DFT results

Formula	System	Theory	Remark	Result
Q³ α-cristobalite SiO2(101) surface (4.9 SiOH nm⁻²)	band of the antisymmetric deformation of CH3 bonded to N (12 modes per cell) at the reacting site after the step O-SiMe3* + Sn(NMe2)4 → O-Sn(NMe2)3* + SiMe3(NMe2) (earlier: SiMe3(NMe2) binds at O-H and loses NMe2 as HNMe2), 1.6 nm² cell	r2SCAN+rVV10	such values missed their lab check in r2SCAN+rVV10; the product may have lower forms	harmonic wavenumber of the band's lowest mode 1456 cm-1; harmonic wavenumber of the band's highest mode 1509 cm-1; harmonic wavenumber (as seen by a field normal to the surface) 1488 cm-1; harmonic wavenumber (as seen by a field parallel to the surface) 1482 cm-1
uncovered (111) face of rhodium	band of the antisymmetric Rh-N stretch of NH2 bonded to two Rh (2 modes per cell) at the reacting site after the step N2H4 → NH2* + NH2* (N2H4 dissociates at its N-N bond), 1.0 nm² cell	r2SCAN+rVV10	such values missed their lab check in r2SCAN+rVV10; the product may have lower forms	harmonic wavenumber of the band's lowest mode 364 cm-1; harmonic wavenumber of the band's highest mode 374 cm-1
Ir(111), with a quarter layer of O in fcc hollows (2×2)	band of the skeletal bend at C bonded to three C and Ru (mixed with the skeletal bend at CH bonded to two C and Ru; the 3rd highest in wavenumber of 4 such; 2 modes per cell) at the reacting site after the step Ru(EtCp)2 → C14H17Ru* + H* (Ru(EtCp)2 dissociates at a C-H bond of an ethyl's CH3), 1.0 nm² cell	r2SCAN+rVV10	such values missed their lab check in r2SCAN+rVV10; the product may have lower forms	harmonic wavenumber of the band's lowest mode 592 cm-1; harmonic wavenumber of the band's highest mode 616 cm-1
bare Ru(0001)	band of the C-H stretch of CH bonded to two C and Ru (4 modes per cell) at the reacting site before the step C5H5* + H* → CpH (earlier: CpH dissociates at a bond to H), 1.0 nm² cell	r2SCAN+rVV10	such values missed their lab check in r2SCAN+rVV10	harmonic wavenumber of the band's lowest mode 3156 cm-1; harmonic wavenumber of the band's highest mode 3183 cm-1
AlN(10-10), with one NH2 on each top Al and one H on each top N	band of the rock of CH3 bonded to C (mixed with the rock of CH3 bonded to N; the higher in wavenumber of 2 such; 2 modes per cell) at the reacting site after the step N-H* + Hf(NEtMe)4 → N-Hf(NEtMe)3* + HNEtMe, 0.9 nm² cell	r2SCAN+rVV10	noisy force constants; the product may have lower forms	harmonic wavenumber of the band's lowest mode 1084 cm-1; harmonic wavenumber of the band's highest mode 1101 cm-1
a-HfO2 surface at a coverage of 6.7 OH/nm²	band of the O-H stretch of OH bonded to two Hf (2 modes per cell) at the reacting site before the step O-H* + MoO2Cl2 → O-MoO2Cl* + HCl, 1.2 nm² cell	r2SCAN+rVV10	such values missed their lab check in r2SCAN+rVV10; one small patch, and a learned potential made the glass	harmonic wavenumber of the band's lowest mode 3807 cm-1; harmonic wavenumber of the band's highest mode 3816 cm-1
Si(110)–H surface	band of the Ge-H stretch of GeH bonded to three Si (2 modes per cell) at the reacting site before the step H* + H* → H2(g) (at two top atoms that face each other across a trough (Ge-H and Ge-H)), 1.3 nm² cell	r2SCAN+rVV10	-	harmonic wavenumber of the band's lowest mode 2060 cm-1; harmonic wavenumber of the band's highest mode 2068 cm-1; harmonic wavenumber (as seen by a field normal to the surface) 2068 cm-1; harmonic wavenumber (as seen by a field parallel to the surface) 2060 cm-1
unpassivated Ge(100) reconstructed into asymmetric dimers with p(2×2) periodicity	band of the wag of CH2 bonded to C and N (mixed with the umbrella of CH3 bonded to C; 4 modes per cell) at the reacting site after the step Hf(NEtMe)4 → Hf(NEtMe)3* + NEtMe*, 1.3 nm² cell	r2SCAN+rVV10	the product may have lower forms	harmonic wavenumber of the band's lowest mode 1363 cm-1; harmonic wavenumber of the band's highest mode 1375 cm-1
(0001)-oriented α-Al2O3 with a hydroxylated surface (15.3 bridging OH sites/nm²)	band of the bend of OH bonded to two Al (the highest in wavenumber of 3 such; 2 modes per cell) at the reacting site after the step Ru(dmbd)(CO)3 → Ru(dmbd)(CO)2* + CO (dmbd = 2,3-dimethylbutadiene), 1.4 nm² cell	r2SCAN+rVV10	such values missed their lab check in r2SCAN+rVV10; the product may have lower forms	harmonic wavenumber of the band's lowest mode 921 cm-1; harmonic wavenumber of the band's highest mode 935 cm-1
a-Si2N2O surface (1.7 NH2 nm⁻², 3.4 OH nm⁻², 3.4 NH nm⁻²)	band of the Si-O stretch of OH bonded to Si (the higher in wavenumber of 2 such; 3 modes per cell), 1.2 nm² cell	r2SCAN+rVV10	such values missed their lab check in r2SCAN+rVV10; one small patch, and a learned potential made the glass	harmonic wavenumber of the band's lowest mode 945 cm-1; harmonic wavenumber of the band's highest mode 965 cm-1; harmonic wavenumber (as seen by a field normal to the surface) 946 cm-1; harmonic wavenumber (as seen by a field parallel to the surface) 962 cm-1
hydroxylated bixbyite In2O3(111), with 3.4 bridging OH per nm²	band of the skeletal bend at Mo bonded to Cl and three O (mixed with the skeletal bend at In bonded to six O; In-O stretch of O bonded to In and Mo; 2 modes per cell) at the reacting site after the step O-H* + MoO2Cl2 → O-MoO2Cl* + HCl, 1.8 nm² cell	r2SCAN+rVV10	such values missed their lab check in r2SCAN+rVV10; the product may have lower forms	harmonic wavenumber of the band's lowest mode 335 cm-1; harmonic wavenumber of the band's highest mode 339 cm-1